[MACE-MPA-0 (machine-learned potential)] MgRuGa (space group Cmcm): lowest optical phonon at the zone centre (negative if imaginary) = 93.61 cm⁻¹
[PBEsol] CaFeOS (space group P2_1, no. 4), +2.4% biaxial strain in (100), no Poisson relaxation: net moment = 0.00 μB per atom